Simulation summary

Crystal  Symmetry  System  Method  Remark  Surface energy γ [J/m²]
Cd$_2$ZnS$_2$Se (100)  I$\bar{4}$m2  8.1 Å thick film  rev-vdW-DF2  doubtful: it includes the strain energy of another functional's geometry  0.46
CoNiCdGe (110)  P4mm  4.0 Å thick film  DFT-PBEsol  -  1.36
wurtzite HgS (10$\bar{1}$0)  P6$_3$mc  7.2 Å thick film  DFT-PBEsol  -  0.20
ordered NiGe$_{0.5}$Si$_{0.5}$ (010)  P2$_1$/m  10.1 Å thick film  DFT-PBEsol  -  1.89
L12 Fe$_3$Pt (111)  Pm$\bar{3}$m  8.6 Å thick film  PET-OMat-S (machine-learned potential)  -  1.96
ZrSiSe (100)  P4/nmm  3.6 Å thick film  DFT-PBE  doubtful: it includes the strain energy of another functional's geometry  0.94
B3 ZnO (110)  -  6.5 Å thick film  PBE+D3(BJ)+U  doubtful: it includes the strain energy of another functional's geometry  1.18
GaAl$_2$NP$_2$ (100)  I$\bar{4}$m2  5.5 Å thick film  MACE-MPA-0 (machine-learned potential)  -  0.94
In$_2$AlPAs$_2$ (010)  Cm  6.2 Å thick film  PBE+D3(BJ)  doubtful: it includes the strain energy of another functional's geometry  0.84
Pt2Mo-type VNi$_2$ (001)  -  3.7 Å thick film  DFT (LDA)  -  3.34
TiSiO$_4$ (010)  Cmmm  6.2 Å thick film  rigid-ion Morse (force field)  -  1.53
Al3P2As  P3m1  (11-20) surface, 5.9 Å film  DFT (LDA)  doubtful: it includes the strain energy of another functional's geometry  1.09